## BaGaGeH (P3m1), at 300 K
r2SCAN results
cubic force at classical thermal amplitudes (% of harmonic): 21
4ph percentage of the scattering rate of heat-carrying modes: 7
percentage contribution of tunneling to thermal conductivity: 1

## NaCo(SO4)F·2H2O (No. 11)
r2SCAN+U and HSE06 results
frequency of the highest polar LO mode: 3636 cm^-1

## MgV$_5$O$_{10}$ (P1)
r2SCAN+U and HSE06 results
largest longitudinal component of the piezoelectric stress tensor in any direction: 0.94 C/m²
effective d$_{33}$ along the optimum direction: 4.0 pC/N
largest shear piezoelectric strain coefficient: 6.4 pC/N
magnitude of the hydrostatic piezoelectric coefficient d$_h$: 4.3 pC/N
longitudinal g$_{max}$: 22.6 mV m/N
highest thickness coupling coefficient k_t²: 2.0 %

## köttigite (Zn$_3$(AsO$_4$)$_2$·8H$_2$O)
r2SCAN+rVV10 results
square root of the a-axis mean-square displacement of Zn at 298 K: 0.095 Å
RMS atomic displacement (Zn, b axis, 298 K): 0.097 Å
rms displacement of Zn along c at 298 K: 0.091 Å
square root of the a-axis mean-square displacement of H at 298 K: 0.173 Å
RMS atomic displacement (H, b axis, 298 K): 0.167 Å
rms displacement of H along c at 298 K: 0.151 Å